2H-WS2 (P63/mmc) with I on 6.25% of the S sites (2.3×10²¹ cm⁻³) (bulk layered crystal, periodic array of neutral dopants, at the undoped r2SCAN+rVV10 lattice, no spin-orbit coupling) was studied in LAK on r2SCAN+rVV10 geometries (remark: not checked against measurements), where its K→H conduction valley energy at fraction 0.25 relative to the conduction band edge (undoped host) equals 0.162 eV and its Δ energy of the conduction valley 0.25 of the way from K to H above the CBM, doped vs. undoped equals 0.304 eV.
initially clean Pd(111) after adsorption of 15.3 Br atoms per nm² (periodic surface cell, 0.79 nm² in area) was studied in RPBE//r2SCAN+rVV10 (remark: a rebuilt layer, which a real surface needn't reach; its electronic state is in doubt; r2SCAN+rVV10 missed its lab check on level shifts; r2SCAN+rVV10's magnetism here may be an artefact), where its electronic work function equals 5.31 eV and its modification-induced work function change, ΔΦ equals 0.29 eV.
Within RPBE on rescaled rev-vdW-DF2 geometries, outdiffusion of oxygen at the ScSi(010) surface with Sc termination (lattice axes ordered c < a < b, 1.7 O/nm², outward from the preferred site in the top 2.15 Å to the preferred surface site) (remark: not checked against measurements; run without spin, though it may be magnetic) is found to have an overall barrier height excluding zero-point energy of 1.24 eV.
Within r²SCAN, an In atom (bonded to 6 O; 3.47 Å from the defect) at interstitial H (charge -1; as H on metal; nearest metals Zn at 1.6 Å, In at 1.9 Å, In at 3.0 Å, In at 3.4 Å and In at 3.5 Å) in amorphous In-Ga-Zn oxide (In:Ga:Zn = 3:1:1) (remark: such values missed their lab check, which had only other elements; a learned potential made the glass; usually not the lowest form at this charge) is found to have a ¹¹⁵In C_Q of -140 MHz and a quadrupole asymmetry parameter η of 0.48.